Computed values

Formula	Space group	System	Functional	Result
AlAsCdSe	No. 160	-2% biaxial strain in the (0001) plane	HSE06 hybrid DFT	theoretical band gap 1.9 eV
CsKLi4AsP	Pmm2	-	PBEsol+D3(BJ)	volume 22 Å³/atom